| Crystal | Space group | Theory | Result |
|---|---|---|---|
| Mg3Pt2Ag | P4/mmm | r2SCAN | absorption of a small sphere in water (400 to 700 nm) 20 μm²/μm³; absorption of a small sphere in water (700 to 1350 nm) 3.2 μm²/μm³ |
| CdZrWO6 | P42nm | r2SCAN | distance to the next valence band 0.19 eV |
| K2Hg7 | P-3m1 | r2SCAN | states at Fermi level with spin-orbit coupling 0.35 per eV per atom |
| TiPt6Zn | P4/mmm | r2SCAN | plasma frequency 4.50 eV; rms Fermi velocity 4.16 ×10⁵ m/s; resistivity times mean free path 11.0 ×10⁻¹⁶ Ω m²; lowest plasma frequency 4.28 eV; highest plasma frequency 4.61 eV; resistivity times mean free path along best axis 10.7 ×10⁻¹⁶ Ω m² |
| cubic Laves phase SrPd2 | Fd-3m | r2SCAN | states at the Fermi level 0.32 per eV per atom |
| ZrZn22 | Fd-3m | r2SCAN | states at the Fermi level per eV per atom of its element (Zr 4d) 0.65; states at the Fermi level per eV per atom of its element (Zn 3d) 0.004 |
| C10H20Cl2CuN4O10 | P-1 | r²SCAN+rVV10 | mean electron mass 22.00 m_e |
| Y2Ag3Al5 | Ibam | r2SCAN | wavelength (dip in reflectance) 520 nm; reflectance (dip in reflectance) 46 % |